orthorhombic MgCuP in Pnma | HSE06 + spin-orbit coupling | thermoelectric power of the undoped crystal parallel to the a axis at 300 K: -806 μV K⁻¹ | thermoelectric power of the undoped crystal parallel to the a axis at 600 K: -420 μV K⁻¹ | thermoelectric power of the undoped crystal parallel to the a axis at 900 K: -280 μV K⁻¹ | undoped b-axis Seebeck coefficient at 300 K: 505 μV K⁻¹ | undoped b-axis Seebeck coefficient at 600 K: 270 μV K⁻¹ | undoped b-axis Seebeck coefficient at 900 K: 187 μV K⁻¹
tetragonal RhGa₃ in P4₂/mnm | HSE06 + spin-orbit coupling | intrinsic charge-carrier density (ni, 300 K): 5.5e+20 cm⁻³ | intrinsic charge-carrier density (ni, 600 K): 6.1e+20 cm⁻³ | intrinsic charge-carrier density (ni, 900 K): 6.9e+20 cm⁻³
trigonal Li₂SiF₆ (lithium hexafluorosilicate) in P321 | r²SCAN (remark: signs depend on the cell's orientation) | linear EO (Pockels) coefficient r11: 0.13 pm/V | linear EO (Pockels) coefficient r41: -0.01 pm/V
hexagonal La₃WO₆(BO₃) in P6₃, at 600 K | r²SCAN | median mean free path of heat-carrying phonons: 2.2 nm | median group velocity of heat-carrying phonons: 2.2 km/s | median heat-carrier lifetime: 1.4 ps